Calculated properties

Formula, Space group, Case, Functional, Result
Ba0.875Sr0.125Cu2O2, I4_1/amd, random solid solution, r2SCAN meta-GGA, ⟨d_NN(Ba–O)⟩ 2.79 Å; ⟨d_NN(Sr–O)⟩ 2.63 Å
Ti0.5Hf0.5Si, Pnma, random alloy, r2SCAN meta-GGA, ⟨d_NN(Ti–Si)⟩ 2.66 Å; ⟨d_NN(Hf–Si)⟩ 2.71 Å